Computed values

BeGeSb$_{2}$ (space group I$\bar{4}$2d), (110) slab, outermost layer Sb, subsurface BeGe, from the bulk band edges by r2SCAN+rVV10 => E$_{vac}$ − E$_{VBM}$ 4.7 eV
CdSc$_{2}$Se$_{4}$ (space group Fd$\bar{3}$m), (110) slab, outermost layer half a layer of Sc, subsurface Se, from the bulk band edges by HSE06 => E$_{vac}$ − E$_{VBM}$ 5.5 eV
Y$_{6}$MnSi$_{2}$S$_{14}$ (space group P3), (10$\bar{1}$0) slab, outermost layer half a layer of Mn, subsurface S, from the bulk band edges by r2SCAN => E$_{vac}$ − E$_{VBM}$ 4.8 eV
BaC$_{4}$O$_{4}$ (barium squarate) (space group I4/mcm), (112) slab, outermost layer O, subsurface CO$_{2}$, from the bulk band edges by r2SCAN => E$_{vac}$ − E$_{VBM}$ 5.8 eV
CuC$_{4}$N$_{2}$H$_{4}$Cl$_{2}$ (space group C2/m), (001) slab, outermost layer Cl, subsurface 2 H, from the bulk band edges by r2SCAN+rVV10 => E$_{vac}$ − E$_{VBM}$ 7.1 eV
K$_{5}$AuP$_{2}$ (space group P6$_{3}$/mmc), (0001) slab, outermost layer K, subsurface P, from the bulk band edges by HSE06 => E$_{vac}$ − E$_{VBM}$ 2.1 eV
In$_{2}$(CN$_{2}$)$_{3}$ (space group R$\bar{3}$c), (01$\bar{1}$2) slab, outermost layer N, subsurface C, from the bulk band edges by HSE06 => E$_{vac}$ − E$_{VBM}$ 7.3 eV
La$_{2}$SiO$_{5}$ (lanthanum monosilicate) (space group P2$_{1}$/c), (10$\bar{2}$) slab, outermost layer O, subsurface O and O, from the bulk band edges by HSE06 => E$_{vac}$ − E$_{VBM}$ 7.4 eV
Cu$_{2}$MgSiTeSe$_{3}$ (space group Cm), (11$\bar{1}$) slab, outermost layer half a layer of Mg, subsurface Se, from the bulk band edges by HSE06 => E$_{vac}$ − E$_{VBM}$ 5.5 eV
Pb$_{3}$SnTe$_{4}$ (space group Pmn2$_{1}$), (010) slab, outermost layer Te, subsurface Sn, from the bulk band edges by HSE06 => E$_{vac}$ − E$_{VBM}$ 4.6 eV
Nb2Rh2GaSb (space group I-42d), (001) surface, ending in 2 Rh over Nb2GaSb, from the bulk band edges by r2SCAN => E$_{vac}$ − E$_{VBM}$ 4.5 eV
Bi$_{3}$SbS$_{6}$ (space group P2$_{1}$/m), (10$\bar{1}$) slab, outermost layer S, subsurface Bi, from the bulk band edges by HSE06 => E$_{vac}$ − E$_{VBM}$ 5.9 eV
Cs$_{3}$MnF$_{7}$ (space group P4/mbm), (110) slab, outermost layer half a layer of Cs$_{2}$F$_{2}$, subsurface Cs, from the bulk band edges by r2SCAN+U => E$_{vac}$ − E$_{VBM}$ 5.9 eV
BaVAs$_{2}$O$_{8}$ (space group P2$_{1}$/c), (100) slab, outermost layer O, subsurface O, O and BaAs, from the bulk band edges by HSE06 => E$_{vac}$ − E$_{VBM}$ 8.2 eV
Ca$_{5}$Sb$_{2}$As$_{2}$ (space group Cmce), (001) slab, outermost layer 2 Ca, subsurface Sb, from the bulk band edges by HSE06 => E$_{vac}$ − E$_{VBM}$ 3.1 eV
CaFe$_{5}$O$_{7}$ (space group Cmcm), (001) slab, outermost layer Fe, subsurface O, from the bulk band edges by r2SCAN+U => E$_{vac}$ − E$_{VBM}$ 5.3 eV